Computed values

According to r2SCAN, Ni replacing Ru (site 1 of 3) in Ta2Ru3Si2 (R3m) (1 of 12 replaced) (remark: doubtful: the moment doesn't fit the electron count, so bands are partly filled on this k-mesh) has a net spin moment of the cell of 1.783 μB and a largest spin moment on one atom of 0.488 μB.
According to PBEsol, Y2IrNiAl (Imm2) has a density of states within about 0.4 eV of the Fermi level of 0.741 states/eV per atom, a shear modulus (Hill average) of 40.90 GPa, a Young's modulus (Hill average) of 109.8 GPa and a Poisson's ratio (Hill average) of 0.342.
According to r2SCAN, a neutral Ba vacancy (next to 4 Ba and 4 Ca) in Ba9SrCa2 (P4/mmm) (24-atom cell, from the pure elements) has a formation energy of 1.3 eV.
At the r2SCAN level, a neutral Ni-on-Br antisite defect in FrNiBr3 (P63/mmc) (30 atoms/cell) shows a net spin moment of the cell of 11 μB and a largest spin moment on one atom of 1.543 μB.
At the TM level, Pd3B (P6322) shows a formation energy of -0.2 eV per atom.
At the r2SCAN level, the (001) surface of NaCdAs (Pnma) (12.0 Å film) shows an ionization energy of 3.3 eV.
According to r2SCAN, Cl replacing Se in RbAg3Se2 (P-3m1) (1 of 12 replaced) has a substitution energy of 0.7 eV.
At the PBEsol level, Ba2As(110) surface (Fm-3m) (thickness t = 10.9 Å) shows a surface energy of 0.5 J/m².